Simulation summary

r2SCAN+U+rVV10 run on trigonal RbAgMn2Br8 [P-3, no. 147] finished: magnetic moment at the Ag site = -0.37 μ_B, magnetic moment at the Mn site = 4.26 μ_B
r2SCAN meta-GGA run on orthorhombic V12Pt3As [Pmmm, no. 47] finished: average QTAIM atomic volume of V = 10.9 Å³, average QTAIM atomic volume of Pt = 22.3 Å³, average QTAIM atomic volume of As = 19.1 Å³